Calculated properties

Crystal; Symmetry; System; Method; Remark; Result
amorphous phase of In-Ga-Zn-O with 2:1:3 cation stoichiometry; -; "O atom (neighbours Zn at 2.06 Å (which has 4 O), In at 2.20 Å (5 O), In at 2.24 Å (5 O), In at 2.53 Å (6 O), In at 2.54 Å (6 O); 2.89 Å from the defect) at an O vacancy with one H 2.1 Å away (charge 0; as H on metal; the missing O was bonded to 2 In, 1 Ga and 1 Zn; the metals nearest to the vacant site are In at 1.7 Å, In at 1.8 Å, Ga at 2.5 Å, Zn at 2.6 Å and Zn at 3.2 Å)"; DFT-r2SCAN; "a learned potential made the glass; this form is never the stable one in HSE06"; "net s spin on the atom (in its PAW sphere) 0.003 electrons; net p spin on the atom (in its PAW sphere) 0.053 electrons"
oxygen vacancy in amorphous In–Ga–Sn–O (In:Ga:Sn = 4:1:1); -; -; HSE06 (relaxed in HSE06); "a learned potential made the glass; probably too shallow; leaves out levels buried in the valence band; some of its traps are shallow in r2SCAN, and may ionise in a larger cell"; standard deviation over sites of the filled Kohn-Sham defect level (charge 0) 0.33 eV
zinc-blende gallium arsenide; F-43m, cubic; defect pair of antisite As on the Ga sublattice and Te substituting for As (As_Ga–Te_As), in its lowest form at each charge; DFT-r2SCAN; one charge would lose its carrier to a band; "transition level above valence band (+1/0) 1.02 eV; pressure coefficient of the transition level's height above the valence band (+1/0) 15 meV/GPa; pressure coefficient of the transition level's depth below the conduction band (+1/0) 96 meV/GPa"
boron nitride; F-43m, cubic; Ca substituting for B (Ca_B); DFT-HSE06; "the host's gap may be too narrow; not converged with the cell's size; not checked against measurements"; "transition level above valence band (0/-1) 1.43 eV; transition level below conduction band (0/-1) 4.36 eV"
OH/4H-SiC(0001) (1 OH on every top-layer Si); -; "C atom (bonded to 3 H and N; one of 8 alike) of intact adsorbed Zr(NMe2)4, coverage 1.02 per nm²"; r2SCAN ΔSCF on r2SCAN+rVV10 geometries; "not checked against measurements; an idealized termination; at best metastable, as a reacted form is lower"; "core-level C 1s binding-energy shift (relative to C bonded to 3 H and N in gaseous Zr(NMe2)4, a mean over 8 such atoms) -0.61 eV; initial-state part of the C 1s shift (relative to C bonded to 3 H and N in gaseous Zr(NMe2)4, a mean over 8 such atoms) 0.47 eV; final-state (screening) part of the C 1s shift (relative to C bonded to 3 H and N in gaseous Zr(NMe2)4, a mean over 8 such atoms) -1.08 eV"
lone Sb adatom on Cl/Si(111) with every first-layer Si atom bearing one Cl; -; -; r2SCAN+rVV10; "this method missed its lab check on barriers; a barrier under about 0.01 eV isn't resolved; the adatom is metastable, as it's lower once it enters or rearranges the surface"; hopping diffusion barrier in the easiest direction 0.007 eV
HfO2/SiO2 on (001) Si0.75Ge0.25 coherently strained to silicon; -; "Si dangling bond (backed by one Ge, one O and one Si) with added Br (charge 0; 0.2 Å into the Si0.75Ge0.25 from the Si0.75Ge0.25/SiO2 interface at the channel's upper face; nearest its centre are Si at 1.1 Å, Br at 1.1 Å and O at 2.4 Å) in a stack"; PBEsol on HSE06 geometries; "atoms' shifts narrowly missed their lab check; one small model of the interface; the alloy is an ordered stand-in"; "initial-state O 1s binding-energy shift caused by the defect (one atom 3.4 Å from the defect's centre) 0.00 eV; initial-state Si 2p binding-energy shift caused by the defect (one atom 3.6 Å from the defect's centre) -0.03 eV; initial-state Si 2p binding-energy shift caused by the defect (one atom 3.7 Å from the defect's centre) 0.01 eV; initial-state O 1s binding-energy shift caused by the defect (one atom 3.8 Å from the defect's centre) -0.04 eV; initial-state Si 2p binding-energy shift caused by the defect (one atom 3.8 Å from the defect's centre) -0.01 eV; initial-state O 1s binding-energy shift caused by the defect (one atom 3.9 Å from the defect's centre) -0.06 eV"
amorphous GeS2; -; reaction S-S + CH3OH → S-OCH3 + H-S of one molecule with one S-S bond, at one 2.05 Å bond picked as typical, with the attacked S bonded to 1 S and 1 Ge, and the leaving S to 1 S and 1 Ge at an angle of 93° to the bond, with the molecule beside it, before it reacts; r2SCAN+rVV10; a learned potential made the glass; "Bader charge of the attacked S -0.31 e; Bader charge of the leaving S -0.35 e; Bader charge of the molecule's O -1.19 e; Bader charge of the transferred H 0.62 e"
clean Ge(100)-p(2×2) with buckled dimers; -; "surface Ge atom (bonded to 3 Ge, and to I of the adsorbate; 0.7 Å below the adsorbate-free surface's top heavy atom; one of 4 alike) beside reacted SiI4 (split into I2Si (on Ge) and 2 × I (on Ge)), coverage 0.78 per nm²"; r2SCAN+rVV10; other products may be lower; "shortest bond length Ge-Ge 2.47 Å; longest bond length Ge-Ge 2.51 Å; bond length Ge-I (to the adsorbate) 2.77 Å"
HfO2(-111) (monoclinic, hydroxylated, 2.3 terminal OH + 2.3 bridging OH + 2.3 H2O per nm²); -; "N atom (bonded to 2 C and Hf; one of 3 alike) of intact adsorbed Hf(NEtMe)4, coverage 0.76 per nm²"; r2SCAN on r2SCAN+rVV10 geometries; "at best metastable, as a reacted form is lower; a bond of the surface opens"; "Bader charge of N (ground state) -1.29 e; Bader charge of N (with the core hole, counting its charge) -1.20 e; adsorbate's gain of Bader electrons with the core hole (which overstates the charge transfer) 0.11; range of the initial-state N 1s shifts over the like atoms (highest less lowest) 0.31 eV"
V_O defect in the vicinity of the interface between HfO2 and the In-terminated (001) surface of InP; -; 3.3 Å into the amorphous HfO2 from interface 1, the upper cation-terminated (001) face of InP against HfO2, at a site bonded to 4 Hf; DFT-HSE06; "one site in one model; one charge is only metastable; not converged with the cell's size; a lower structure may be missing; this method missed its lab check; includes rebonding"; "vertical level above valence band of InP (charge +1 to +2) 1.02 eV; relaxation energy after the vertical transition (charge +1 to +2) 3.67 eV; mass-weighted displacement ΔQ between the charge states (+2/+1) 30.3 amu^½ Å"
α-cristobalite SiO2(101) slab bearing 4.9 single silanols (≡Si-OH) per square nanometer of surface; -; "band of the Hf-O stretch of OH bonded to Hf (mixed with the motion of the slab's own bonds; the higher in wavenumber of 2 such; one mode per cell) at the reacting site before the step O-Hf(C5H5)(OH)2* + H2O → O-Hf(OH)3* + CpH (earlier: HfCp(NMe2)3 binds at O-H and loses NMe2 as HNMe2, then H2O replaces the grafted group's NMe2 with OH, releasing HNMe2 (twice)), 1.6 nm² cell"; r2SCAN+rVV10; less sure, as it couples to atoms that were held; share of the named motion in the band 47 %
wurtzite gallium nitride; -; defect pair of Mn substituting for Ga and interstitial H (Mn_Ga–H_i), in its lowest form at each charge; DD-r2SCAN; "the pair may not be bound; not checked against measurements"; "lowest principal value of the elastic dipole (positive if it expands the crystal) (charge +2, Fermi level at the valence band top) 9.3 eV; middle principal value of the elastic dipole (positive if it expands the crystal) (charge +2, Fermi level at the valence band top) 9.3 eV; highest principal value of the elastic dipole (positive if it expands the crystal) (charge +2, Fermi level at the valence band top) 10.8 eV"
gaseous AsH2(OMe); -; name: methoxyarsine; binary-encounter-Bethe (BEB) theory on G0W0 levels//ωB97X-D3(BJ); this method missed its lab check; peak total electron-impact ionization cross section 9.45 Å²
reaction AlHBr2* → AlBr2* + H* on Al-terminated D023-ZrAl3(110); -; -; harmonic transition-state theory on r2SCAN+rVV10//rev-vdW-DF2; the same calculation in rev-vdW-DF2 missed its lab check on barriers; "log10 of the forward rate constant in s⁻¹ (200 °C) 9.7; log10 of the forward rate constant in s⁻¹ (300 °C) 10.4; log10 of the forward rate constant in s⁻¹ (400 °C) 10.9; log10 of the backward rate constant in s⁻¹ (300 °C, per site at unit coverages) 11.6; log10 of the reaction probability per collision from the gas (300 °C) 0.0"
intermediate in the gas-phase formation of Sn(CH3)2 and Al(CH3)2Cl from Sn(CH3)Cl and Al(CH3)3 via ligand exchange; -; singlet, with both the old and the new bonds; PW6B95-D3(BJ)//ωB97X-D3(BJ); not checked against measurements; enthalpy at 298 K relative to the separated reactants -90.3 kJ/mol